According to SevenNet-0 (machine-learned potential), CoNiGeSi (Pmn2_1, no. 31) (-1.2% uniaxial strain along [010]) has an energy relative to the unstrained cell of 0.378 meV/atom and a uniaxial stress, positive in tension of -0.784 GPa.